Computed values

| Compound | Symmetry | Case | Theory | Remark | Specific surface energy [J m⁻²] |
|---|---|---|---|---|---|
| AgCu5(0 1 0) | Amm2, orthorhombic | 3.9 Å film | r2SCAN+D3(BJ) | doubtful: it includes the strain energy of another functional's geometry | 1.95 |